DFT results

compound; system; functional; remark; smallest bond length between Co of the adsorbate and Si of the surface [angstrom]; smallest bond length between N of the adsorbate and Si of the surface [angstrom]; smallest bond length between O of the adsorbate and Si of the surface [angstrom]; longest Co-C bond length in the adsorbate [angstrom]; longest C-O bond length in the adsorbate [angstrom]; adsorbate Co–N bond length [angstrom]
Co(CO)3(NO) on Si-terminated CoSi2(111) with 5.4 N atoms per nm² preadsorbed; 1.12 nm² cell; rev-vdW-DF2; "the surface itself rearranges; the layer rearranges into a higher form than its reference, and a lower one may exist; the layer has a lower arrangement that the search missed; may include a further rebuilding of the surface; the layer is metastable"; 2.38; 1.74; 1.69; 1.85; 1.15; 1.95